Computed values

Formula; Space group; Functional; Volume per atom [Å³ per atom]
La₃ScO₆; Ia3̄; r2SCAN; 16.6
CuAsTe; Pbcn; r2SCAN; 24.8
Rb₂SrCl₄; Pbam; r2SCAN; 34.5
MnFe₇; Fm3̄m; r2SCAN; 12.4